| compound | symmetry | functional | reflectance (450 nm) [%] | reflectance (550 nm) [%] | reflectance (633 nm) [%] | reflectance (650 nm) [%] |
|---|---|---|---|---|---|---|
| NbRh₂Cu | #123 | DFT-r2SCAN | 66 | 65 | 62 | 62 |
| TiSeS | #11 | r2SCAN+rVV10 | 25 | 39 | 50 | 50 |
| LaCo₂Ru | #166 | DFT-r2SCAN | 59 | 59 | 58 | 58 |
| Ni₃ZnGa₂ | #123 | DFT-r2SCAN | 38 | 43 | 50 | 52 |
| Y₃Pd₄Al₇ | #12 | DFT-r2SCAN | 53 | 60 | 63 | 64 |
| La₂ZnGe₃ | #25 | DFT-r2SCAN | 43 | 48 | 52 | 52 |
| Pt₃GaB | #11 | DFT-r2SCAN | 50 | 52 | 51 | 52 |
| Ca₂InSi₂ | #65 | DFT-r2SCAN | 48 | 42 | 52 | 53 |
| Sc8CN3 | R-3m | DFT-r2SCAN | 23 | 35 | 45 | 47 |
| SrPtZn₂ | #62 | DFT-r2SCAN | 45 | 51 | 56 | 56 |
| Ca₂Mg₂Pd₁₅ | #166 | DFT-r2SCAN | 51 | 58 | 62 | 62 |
| Sc₂Zn₂Ge₃ | #12 | DFT-r2SCAN | 50 | 49 | 53 | 53 |
| Y₃IrGa₃Ge₂ | #189 | DFT-r2SCAN | 54 | 48 | 55 | 55 |
| ScHf₃Fe₄ | #166 | DFT-r2SCAN | 50 | 48 | 56 | 56 |
| Fe₂Pt₃Zn | #123 | DFT-r2SCAN | 55 | 59 | 59 | 58 |
| SrMg₂Pd₂ | #139 | DFT-r2SCAN | 54 | 64 | 70 | 71 |
| Ca₂Pd₃Zn | #166 | DFT-r2SCAN | 51 | 56 | 61 | 63 |
| LaAg₂Al₅ | #71 | DFT-r2SCAN | 62 | 65 | 61 | 61 |
| SrCu₆Sb₄ | #174 | DFT-r2SCAN | 51 | 55 | 56 | 56 |
| InZrTe | #129 | DFT-r2SCAN | 43 | 39 | 37 | 37 |
| LaPt₂Ga₃ | #63 | DFT-r2SCAN | 47 | 54 | 56 | 57 |
| La3Ga2Sn3 | Cmcm | DFT-r2SCAN | 49 | 53 | 54 | 53 |
| La2Pd4Cu3 | Cmce | DFT-r2SCAN | 51 | 52 | 55 | 55 |
| Y₄Pt₃Ga | #25 | DFT-r2SCAN | 46 | 45 | 52 | 55 |